At the DFT (r2SCAN) level, Pt5Sn [P63/mcm] shows a magnetization M of 0.0 μ_B/atom.
According to r2SCAN+rVV10, MnBrCl [P21/c] has an exfoliation energy (E_exf) of 12.1 meV/Å².
According to RPBE, the (001) surface of ThInPo [P4/nmm] has an energy of adsorption of CO (GGA-RPBE) of -0.37 eV.
According to DFT (r2SCAN), OsAl3 [P42/mnm] has a magnetization M of 0.0 μ_B/atom.